Computed values

When C3 Hf1 Ta2 (space group P-3m1, no. 164) is calculated with r2SCAN, the atomic volume is 11.5 Å^3/atom.
When Ca2 I1 P1 (space group R-3m, no. 166) is calculated with PBEsol (remark: doubtful), the electron band mass is 0.43 m_0.